Simulation summary

[PBEsol] MnNiGe (space group P63/mmc, hexagonal): net spin moment = 0.88 μB/atom
[PBEsol] MnPd7 (space group R-3m, rhombohedral): net spin moment = 0.00 μB/atom
[rVV10] MnPd (space group P4/mmm, tetragonal), pressurized to 6 GPa (remark: not the ground state): net spin moment = 2.16 μB/atom
[rVV10] C8H28F6N2O4V2 (space group P-1, triclinic), pressurized to 1 GPa: net spin moment = 0.04 μB/atom
[r2SCAN] Fe3Zn (space group Immm, orthorhombic): net spin moment = 1.96 μB/atom
[rev-vdW-DF2+U] Mn3FeGe2F12 (space group C2, monoclinic): net spin moment = 1.06 μB/atom
[PBEsol] CuTiF6 (copper(II) hexafluorotitanate) (space group I4/m, tetragonal): net spin moment = 0.12 μB/atom
[r2SCAN] Pd2Ni13 (space group P-1, triclinic), lattice parameters set to Pd2Cu13 values: net spin moment = 0.73 μB/atom
[rSCAN] BaIrGeO6 (space group P312, trigonal), (0001) biaxial strain, ε = -1%: net spin moment = 0.00 μB/atom
[r2SCAN] MoCo4Pt (space group F-43m, cubic), (001) biaxial strain, ε = +2% (remark: doubtful): net spin moment = 1.06 μB/atom
[AM05] Mn4CoAl5 (space group P4/mmm, tetragonal): net spin moment = 0.90 μB/atom
[PBEsol+SOC] NiFe3O6 (space group Cmmm, orthorhombic) (remark: not the ground state): net spin moment = 0.72 μB/atom
[mBEEF] Fe4PtMn4 (space group I4/mmm, tetragonal): net spin moment = 3.07 μB/atom
[optPBE-vdW] RuCo6Ag3 (space group P3m1): net spin moment = 0.91 μB/atom
[r2SCAN] Co5Cu2Ag7 (space group P4/mmm, tetragonal): net spin moment = 0.69 μB/atom
[r2SCAN+rVV10] TiFe4Al8 (space group I4/mmm, tetragonal), pressurized to 5 GPa (remark: doubtful): net spin moment = 0.43 μB/atom
[PBEsol] CoCu3Ni4 (space group P4/mmm, tetragonal): net spin moment = 0.37 μB/atom
[r2SCAN] NbMn2Fe (space group P4/mmm, tetragonal) (remark: doubtful: it relaxed to a cell whose proportions differ from the given one's by over 8%): net spin moment = 1.88 μB/atom
[PBEsol] CsFeO2 (space group Fd-3m, cubic) (remark: not the ground state): net spin moment = 0.70 μB/atom
[HSE06] NiAsO2 (space group P1), spins alternating (110) planes: net spin moment = 0.00 μB/atom
[BEEF-vdW] UPdIn (space group P-62m, hexagonal): net spin moment = 0.85 μB/atom [experiment: saturation moment per atom 0.1 μB (ZrNiAl type, single crystal, square-up +-++- structure below 8.5 K, neutron diffraction)]
[MS-PBEl] CaCrCoC2 (space group I-4m2, tetragonal): net spin moment = 0.28 μB/atom
[LDA] H4MnO2Cl2 (space group C2/m, monoclinic), +3% [001] uniaxial strain (remark: not the ground state): net spin moment = 0.56 μB/atom
[MS-PBEl] rock-salt neptunium bismuthide: net spin moment = 1.99 μB/atom
[r2SCAN] V4CrCo3 (space group P4/mmm, tetragonal): net spin moment = 0.63 μB/atom
[r2SCAN] MgCo6GaC2 (space group Fm-3m, cubic), +3% [111] uniaxial strain: net spin moment = 0.53 μB/atom
[r2SCAN] TiCo4Ni (space group F-43m, cubic) (remark: doubtful): net spin moment = 1.05 μB/atom
[r2SCAN+rVV10] MnRuCl6 (space group C2/m, monoclinic), lattice parameters set to MnRuBr6 values: net spin moment = 0.87 μB/atom
[PBEsol] MnPtS2 (space group R-3m), spins alternating (11-20) planes: net spin moment = 0.00 μB/atom
[HISS] AgMnTiSe4 (space group C2/m), on the lattice of AgMnTiS4: net spin moment = 0.00 μB/atom
[r2SCAN] Co5Pd2Ni5 (space group C2/m), -3% biaxial strain in the (010) plane, other dimensions held: net spin moment = 1.12 μB/atom
[LDA] Hf2SnV2Te10 (space group P-3m1, trigonal): net spin moment = 0.16 μB/atom